First-principles data

We ran r²SCAN+rVV10 on YTlTe2 [R-3m, rhombohedral] and found that its mean on-site force constant Φii of Tl is 25 N/m, its mean on-site force constant Φii of Y is 94 N/m and its mean on-site force constant Φii of Te is 73 N/m.

When CoLa3O6 [Cmc2_1, orthorhombic] is calculated with r²SCAN+U, the mean on-site force constant Φii of La is 194 N/m, the mean on-site force constant Φii of Co is 299 N/m and the mean on-site force constant Φii of O is 138 N/m.

We ran r2SCAN on Al6Sr4O12Te sodalite and found that its mean on-site force constant Φii of Sr is 95 N/m, its mean on-site force constant Φii of Al is 496 N/m, its mean on-site force constant Φii of O is 288 N/m and its mean on-site force constant Φii of Te is 43 N/m.

When rhenium tribromide [R-3m, rhombohedral] is calculated with r²SCAN+rVV10, the mean on-site force constant Φii of Re is 418 N/m and the mean on-site force constant Φii of Br is 105 N/m.

We ran r²SCAN+rVV10 on titanium nitride fluoride [Pmmn, orthorhombic] and found that its mean on-site force constant Φii of Ti is 282 N/m, its mean on-site force constant Φii of N is 279 N/m and its mean on-site force constant Φii of F is 113 N/m.

When MgCu2GeTe4 [I-42m, tetragonal] is calculated with r²SCAN+rVV10, the mean on-site force constant Φii of Cu is 70 N/m, the mean on-site force constant Φii of Mg is 78 N/m, the mean on-site force constant Φii of Ge is 154 N/m and the mean on-site force constant Φii of Te is 121 N/m.

We ran r²SCAN+rVV10 on ZrTeSe4 [P2/m, monoclinic] and found that its mean on-site force constant Φii of Zr is 128 N/m, its mean on-site force constant Φii of Te is 119 N/m and its mean on-site force constant Φii of Se is 93 N/m.

When PtK4As2 [R-3m, rhombohedral] is calculated with r²SCAN+rVV10, the mean on-site force constant Φii of K is 26 N/m, the mean on-site force constant Φii of Pt is 144 N/m and the mean on-site force constant Φii of As is 98 N/m.